Simulation summary

Calculations on orthorhombic B1 Cl1 Se1 in Amm2, No. 38 with HSE06+D3 yield a volume of 26.3 Å³ per atom.
Calculations on Na2YBiTe2Se2 in P2/m with r2SCAN+D3(BJ)-ATM (remark: doubtful) yield an average electron effective mass of 0.36 m_0.